Crystal & Case & Theory & Remark & Result \\
\hline
clean Ge(001)-2×1 at an in-plane strain of +1.5% & reaction SiH3CH3(g) → SiH2CH3* + H* (dissociative adsorption) at the two atoms of one dimer (bare Ge and bare Ge), 2.64 nm² cell & transition-state theory on RPBE//r2SCAN+rVV10 & r2SCAN+rVV10 missed its lab check on barriers & log10 of the rate of crossing the barrier in s⁻¹ (from the gas at 1 Torr, per free site, 300 °C) -4.9; log10 of the rate of crossing the barrier in s⁻¹ (from the gas at 1 Torr, per free site, 400 °C) -3.9; log10 of the rate of crossing the barrier in s⁻¹ (from the gas at 1 Torr, per free site, 500 °C) -3.1 \\
clean Si(001)-2×1 at an in-plane strain of −1.5% & reaction GeH4(g) → GeH3* + H* (dissociative adsorption) at the two atoms of one dimer (bare Si and bare Si), 2.29 nm² cell & transition-state theory on RPBE//r2SCAN+rVV10 & r2SCAN+rVV10 missed its lab check on barriers & log10 of the rate of crossing the barrier in s⁻¹ (from the gas at 1 Torr, per free site, 400 °C) -0.2; log10 of the rate of crossing the barrier in s⁻¹ (from the gas at 1 Torr, per free site, 600 °C) 0.5; log10 of the rate of crossing the barrier in s⁻¹ (from the gas at 1 Torr, per free site, 800 °C) 1.1; log10 of the rate of crossing the barrier in s⁻¹ (from the gas at 1 Torr, per free site, 1000 °C) 1.4 \\
(101) face of α-cristobalite (SiO2) bearing 4.9 single silanols (≡Si–OH) per square nanometre & reaction O-AlEt2* + NH2 → O-AlEt(CH2CH2)* + NH3 (hydrogen abstraction by a radical; following O-H* + AlEt3 → O-AlEt2* + C2H6; the grafted Al is bonded to one O and one OH of the surface), 1.63 nm² cell & transition-state theory on r2SCAN+rVV10 & not checked against measurements; depends by tenths of an eV on whether the radical is hydrogen-bonded; depends on whether the radical takes a hydrogen bond & log10 of the rate of crossing the barrier in s⁻¹ (from the gas at 1 Torr, per free site, 300 °C) 5.0; log10 of the rate of crossing the barrier in s⁻¹ (from the gas at 1 Torr, per free site, 400 °C) 4.6; log10 of the rate constant of crossing the barrier in s⁻¹ (from the adsorbed state, 100 °C) 9.0; log10 of the rate constant of crossing the barrier in s⁻¹ (from the adsorbed state, 200 °C) 9.4; log10 of the rate constant of crossing the barrier in s⁻¹ (from the adsorbed state, 300 °C) 9.7; log10 of the rate constant of crossing the barrier in s⁻¹ (from the adsorbed state, 400 °C) 9.9 \\
chlorine-covered silicon (001) 2×1 surface & reaction SiH3(g) + Cl* → SiH3Cl(g) (abstraction by a radical) at a surface Ge atom next to Ge, 2.36 nm² cell & transition-state theory on HSE06-D3(BJ)//r2SCAN+rVV10 with a CCSD(T) cluster correction & r2SCAN+rVV10 missed its lab check on barriers; a barrierless path may exist & log10 of the rate of crossing the barrier in s⁻¹ (from the gas at 1 Torr, per free site, 400 °C) 4.0; log10 of the rate of crossing the barrier in s⁻¹ (from the gas at 1 Torr, per free site, 600 °C) 4.1; log10 of the rate of crossing the barrier in s⁻¹ (from the gas at 1 Torr, per free site, 800 °C) 4.1; log10 of the rate of crossing the barrier in s⁻¹ (from the gas at 1 Torr, per free site, 1000 °C) 4.2 \\